First-principles data

PdNb₂Se₆ (C2/m)
functional: HSE06+D3(BJ)
calculated energy band gap: 0.00 eV